{"compound": "Cl-covered GaN(10-10) at a coverage of 2.0 Cl atoms/nm², starting from the clean surface", "system": "surface area of 0.99 nm² per cell", "method": "HSE06//r2SCAN+rVV10", "vacuum level offset between the modified and unmodified surfaces (modified minus unmodified), referenced to the bulk-like region of the slab [eV]": 1.02}
{"compound": "gaseous PdH(hfac)", "system": "name: (hexafluoroacetylacetonato)hydridopalladium", "method": "G0W0@ωB97X-D3(BJ)//ωB97X-D3(BJ)", "remark": "not checked against measurements", "binding energy of the occupied level numbered 7 from the HOMO, degenerate sets counted once [eV]": 13.6, "binding energy of the occupied level numbered 8 from the HOMO, degenerate sets counted once [eV]": 14.4, "binding energy of the occupied level numbered 9 from the HOMO, degenerate sets counted once [eV]": 15.0, "binding energy of the occupied level numbered 10 from the HOMO, degenerate sets counted once [eV]": 15.4, "binding energy of the occupied level numbered 11 from the HOMO, degenerate sets counted once [eV]": 15.5, "binding energy of the occupied level numbered 12 from the HOMO, degenerate sets counted once [eV]": 16.0}
{"compound": "TiAl3", "space_group": "#139", "system": "atomic site-swapping disorder, D0₂₂ structure, antisite disorder with LRO S = 0.75 (1 ordered, 0 random), initial magnetic moments parallel", "method": "LDA on PBEsol geometries", "remark": "relaxed without spin", "site-averaged absolute magnetic moment [μ_B]": 0.00, "maximum magnitude of the on-site magnetic moment [μ_B]": 0.00}
{"compound": "initially bare Ge(100), with buckled dimers (p(2×2)), then modified (added O: 3.1 per nm²)", "system": "recoil ejection of O from the surface, kick along the outward normal to the O atom, which has 2 O-Ge bonds to the surface and lies 0.13 Å below the highest atom, 1.28 nm² cell at 0 K", "method": "RPBE on r2SCAN geometries", "remark": "the same calculation in r2SCAN missed its lab check on differences between elements' cohesive energies", "unrelaxed removal energy of neutral O (all atoms fixed) [eV]": 6.33}
{"compound": "Al(CH3)3 on Ru(10-15) + 2.4 Me-amd/nm² precoverage", "system": "1.69 nm² cell, Me-amd: N,N'-dimethylacetamidinate", "method": "rev-vdW-DF2", "remark": "an adsorbed state may be short-lived; it may split as it lands", "q_ads (Bader) [e]": 0.27, "Δφ on adsorption [eV]": -0.06, "maximum harmonic vibrational wavenumber of the adsorbate [cm^-1]": 3036}
{"compound": "gaseous Zr(tBu)Cl3", "system": "name: (tert-butyl)trichlorozirconium", "method": "G0W0@ωB97X-D3(BJ)//ωB97X-D3(BJ)", "remark": "not checked against measurements", "binding energy of the occupied level numbered 7 from the HOMO, degenerate sets counted once [eV]": 13.7, "binding energy of the occupied level numbered 8 from the HOMO, degenerate sets counted once [eV]": 14.2, "binding energy of the occupied level numbered 9 from the HOMO, degenerate sets counted once [eV]": 15.5, "binding energy of the occupied level numbered 10 from the HOMO, degenerate sets counted once [eV]": 15.9, "binding energy of the occupied level numbered 11 from the HOMO, degenerate sets counted once [eV]": 18.3, "binding energy of the occupied level numbered 12 from the HOMO, degenerate sets counted once [eV]": 22.7}
{"compound": "Ti", "space_group": "#194", "system": "freestanding nanowire (growth direction [2-1-10], diameter 1.16 nm), 18 atoms/cell", "method": "PBEsol on rescaled r2SCAN geometries", "remark": "not checked against measurements; partly reconstructed from the ideal cut", "energy per atom relative to the bulk crystal at 0 K [eV atom⁻¹]": 0.796, "energy relative to bulk, normalised to the nominal surface area (T = 0 K) [J m⁻²]": 2.19}
{"compound": "β-Ga2O3 (C2/m) with Se on 4.17% of the Ga sites (1.6×10²¹ cm⁻³)", "system": "periodic array of neutral dopants, site beside 4 O, at the undoped r2SCAN lattice, site symmetry m, no spin-orbit coupling", "method": "LAK on r2SCAN geometries", "remark": "not checked against measurements; another form is close in energy, and other methods may prefer it", "mean energy of the minority-spin Se p level in the conduction band (above the valence band edge) [eV]": 5.23, "bottom of the minority-spin Se p level in the conduction band (above the valence band edge) [eV]": 4.75, "top of the minority-spin Se p level in the conduction band (above the valence band edge) [eV]": 5.71, "filling of the minority-spin Se p level in the conduction band [%]": 0.0, "share on Se of the minority-spin Se p level in the conduction band [%]": 38}
{"compound": "H-terminated Si(100)-(2×1) (one H per dimer atom)", "system": "band of the antisymmetric C-H stretch of CH2 bonded to two C (one mode per cell) at the reacting site after the step Si-H* + Ru(EtCp)(dmpd) → Si-Ru(EtCp)* + Hdmpd (dmpd = 2,4-dimethylpentadienyl), in-plane cell area of 1.2 nm²", "method": "r2SCAN+rVV10", "remark": "the product may have lower forms", "average bond length for the stretching mode [Å]": 1.097, "Cartesian force constant of the bonded pair projected onto the bond axis [eV/Å²]": 28.6}
{"compound": "pristine (010) facet of β-phase Ga2O3", "system": "Cl atom (bonded to 2 Ga of the surface; one of 2 alike) of reacted SiCl4 (split into Cl2Si (on O) and 2 × Cl (on Ga)), θ = 0.73 nm⁻²", "method": "PBEsol ΔSCF on r2SCAN+rVV10 geometries", "remark": "its lab check passed, but had no case like this; the surface is metastable, as it has a lower form; other products may be lower", "BE(Cl 2p3/2) relative to E_vac of the surface prior to adsorption (single-line experimental calibration) [eV]": 205.38}
{"compound": "HfO2", "space_group": "Pca21", "system": "Ti on Hf's site next to interstitial H, in its lowest form at each charge", "method": "DFT-r2SCAN", "remark": "not checked against measurements", "relaxation volume in charge state +1 with the Fermi level at the valence band maximum [Å^3]": -3.0, "relaxation volume ΔV_rel of the +1 charge state, Fermi energy at the conduction band edge [Å^3]": -1.2, "biaxial strain coefficient of the formation energy ((001) plane, tensile strain positive) in charge state +1, Fermi energy at the valence-band maximum [meV/%]": 78, "first derivative of the defect formation energy with respect to tensile strain, [100] uniaxial stress, q = +1, Fermi level pinned at the top of the valence band [meV/%]": -1}
{"compound": "BN", "space_group": "F-43m", "system": "Fe on B's site, charge -1, spin 2, about D2d symmetry, nucleus: N with 4 B at 1.56 to 1.59 Å, 3.0 Å from the atom with the most spin, mean of 8 alike", "method": "PBEsol on HSE06 geometries", "remark": "not a gapped ground state in this method", "isotropic part of the nitrogen-14 hyperfine tensor [MHz]": 0.56, "¹⁴N dipolar HFCC A_dip (A∥ = A_iso + 2A_dip) [MHz]": 0.20, "C_Q(¹⁴N) [MHz]": -0.20, "local spin population from Voronoi analysis [electrons]": 0.007}
{"compound": "V_O + 2H defect close to the orthorhombic Hf0.5Zr0.5O2(100)/amorphous Al2O3 interface", "system": "0.0 Å from interface 1 on the amorphous Al2O3 side", "method": "TASK", "remark": "one site in one model; a metastable level in HSE06; the same calculation in HSE06 missed its lab check", "E_t − E_V (+2/+1, o-Hf0.5Zr0.5O2) [eV]": 4.39, "E_t − E_V (+1/0, o-Hf0.5Zr0.5O2) [eV]": 2.21, "E_t − E_V (0/-1, o-Hf0.5Zr0.5O2) [eV]": 4.97, "E_t − E_V (-1/-2, o-Hf0.5Zr0.5O2) [eV]": 4.72}
{"compound": "an O vacancy near the interface of amorphous Al2O3 on monolayer MoS2", "system": "3.7 Å into the amorphous Al2O3 from interface 1, at a site bonded to 3 Al, Fermi level at the VBM of monolayer MoS2, against O2 molecules", "method": "r2SCAN+rVV10", "remark": "one site in one model; not checked against measurements", "formation energy for a defect charge of 0 [eV]": 7.05}
{"compound": "sapphire (Al2O3)", "system": "complex formed by a F atom occupying an O lattice site and a N atom occupying an O lattice site, charge -1, spin 1/2, about C1 symmetry, nucleus: F with 3 Al at 1.75 to 2.10 Å, part of the defect, 2.41 Å from the atom with the most spin", "method": "DFT-HSE06", "remark": "this charge is never the stable one; in a test radical the isotropic part was over 25% off the all-electron value", "¹⁹F hyperfine A-tensor eigenvalue with the smallest absolute value [MHz]": 1755, "middle-magnitude ¹⁹F HFC tensor principal component [MHz]": 1761, "principal fluorine-19 hyperfine coupling of greatest magnitude [MHz]": 2044, "core spin-polarization component of the ¹⁹F isotropic HFCC [MHz]": -27.9}
{"compound": "a single Sb adatom on bare θ-TaN(0001), ending in Ta", "system": "unreacted with the surface", "method": "r2SCAN+rVV10", "remark": "this method missed its lab check; the program warned about an electronic state; the slab's magnetism may be an artefact", "E_b = E_slab + E_atom − E_slab+atom [eV]": 5.10}
{"compound": "amorphous ternary oxide containing gallium and zinc in a mole ratio of 1 to 2", "system": "Zn atom (with a share of the trapped electrons; neighbours O at 1.95, 2.00 and 2.07 Å; nearest metal Ga at 2.41 Å; 4.01 Å from the defect) at interstitial H (charge -1; as a hydroxyl; nearest metals Zn at 2.2 Å, Zn at 2.4 Å, Zn at 2.4 Å, Zn at 2.5 Å and Zn at 2.6 Å)", "method": "DFT-r2SCAN", "remark": "such values missed their lab check; a learned potential made the glass; metals trap two of the electrons, and in HSE06 such forms are almost never as stable as charge +1; includes a lasting rearrangement of the glass", "QCC C_Q for Zn-67 [MHz]": -17.8, "asymmetry parameter η of the electric field gradient tensor": 0.31}
{"compound": "half-monolayer (2×1) phase of O in triply coordinated sites on Mo(110)", "system": "Cl atom (bonded to Ta, and to 2 Mo of the surface; one of 2 alike) of intact adsorbed TaCl5, θ = 0.89 nm⁻²", "method": "r2SCAN ΔSCF on r2SCAN+rVV10 geometries", "remark": "not checked against measurements; at best metastable, as a reacted form is lower", "ΔE_B(Cl 2p3/2) + Φ(adsorbate-free surface), relative to the average over 5 Cl bonded to Ta in gaseous TaCl5 [eV]": -1.97, "initial-state part of the Cl 2p3/2 shift (relative to Cl bonded to Ta in gaseous TaCl5, a mean over 5 such atoms, after adding the adsorbate-free surface's work function) [eV]": 0.43, "final-state (screening) part of the Cl 2p3/2 shift (relative to Cl bonded to Ta in gaseous TaCl5, a mean over 5 such atoms, after adding the adsorbate-free surface's work function) [eV]": -2.40}
{"compound": "aqueous conversion of [La(HSO4)(H2O)7]²⁺ (square antiprismatic, singlet, ligand bound by 1 sulfuryl O, protonated at sulfuryl O) to [La(HSO4)(H2O)8]²⁺ (capped square antiprismatic, singlet, ligand bound by 1 sulfuryl OH, protonated at coordinated sulfuryl O)", "system": "balanced by liquid water; ligand, in any protonation state: sulfate", "method": "PBE0-D3(BJ)/SMD//B3LYP-D4 with no outer waters", "remark": "not checked against measurements", "standard-state Gibbs free energy change (25 °C) [kJ/mol]": 22.1}
{"compound": "Si2CN4", "space_group": "#41", "system": "Sc atom occupying a C lattice site", "method": "G0W0 from r2SCAN + r2SCAN relaxation energies", "remark": "less sure for a partly filled d or f shell; a charge may not be stable; the host's gap may be too narrow; not converged with the cell's size; not checked against measurements", "trap level E_t − E_v (+2/+1) [eV]": 2.26, "trap level E_t − E_v (+1/0) [eV]": 2.42}
{"compound": "reaction Rh(EtCp)(chd)* + O* → Rh(cyclo[C(CHCH3)CHCHCHCH])(chd)* + OH* on Rh(111) precovered with 7.6 O per nm²", "system": "1.57 nm² cell, chd: 1,3-cyclohexadiene", "method": "optB88-vdW//rev-vdW-DF2", "remark": "the same calculation in rev-vdW-DF2 missed its lab check on clean surfaces' barriers; the layer rearranges into a lower form than its reference; includes a transfer of charge that depends on the cell, and is probably overstated; the layer has a lower arrangement that the search missed; the search may have missed a lower arrangement of the layer", "activation barrier with respect to the separately adsorbed reactants [eV]": 0.95}
{"compound": "amorphous multicomponent oxide with In, Ga and Zn cations in a mole ratio of 3:1:2", "system": "O atom (bonded to 3 In and 1 Zn; 2.50 Å from the defect) at an O vacancy holding two H (charge +2; as one H on metal and a hydroxyl; the missing O was bonded to 1 In and 2 Zn; nearest metals Zn at 1.9 Å, Zn at 2.0 Å, In at 2.1 Å, In at 3.3 Å and Ga at 3.4 Å)", "method": "HSE06 on r2SCAN geometries", "remark": "such values missed their lab check; a learned potential made the glass", "¹⁷O quadrupolar coupling constant C_Q [MHz]": 2.99}
{"compound": "an adlayer of atomic Cl on Al-terminated D023-ZrAl3(110)", "system": "1.47 nm² cell", "method": "RPBE//rev-vdW-DF2", "remark": "not checked against measurements; the surface itself rearranges; at best metastable in rev-vdW-DF2; may be far too high, as forms that rebuild the surface were set aside", "mean reaction energy per adsorbate for forming the adlayer from Cl2(g), at 11.6 nm⁻² [eV]": -1.59}
{"compound": "RuO2", "space_group": "#136", "system": "interstitial Ar, lowest-energy site, Ar coordinated by 7 O and 1 Ru, host Ru pushed off lattice sites", "method": "DFT-r2SCAN", "remark": "run without spin, though r2SCAN would give the crystal moments", "Bader charge on Ar [e]": 0.11, "volume of the Ar atom's Bader basin [Å^3]": 14.7}